First-principles data

P at the Σ13 (431)[-111] symmetric tilt grain boundary in bcc Mo, substituting for Mo, 3.95 solute atoms per nm²; r2SCAN (remark: the solute changed the boundary's structure); minimum P-Mo internuclear distance 2.45 Å; nearest-neighbor P-P distance (shortest) 2.73 Å; net Bader charge of the P solute atom -0.93 e; expansion normal to the boundary relative to the clean boundary -0.21 Å